Calculated properties

* cubic TaKO₃, ion: H, by: interstitial: the learned potential PET-MAD (on structures that it relaxed and DFT didn't) H interstitial migration energy E_m (machine learning interatomic potential) 0.48 eV, ML-potential 3D percolation barrier for interstitial H migration 0.48 eV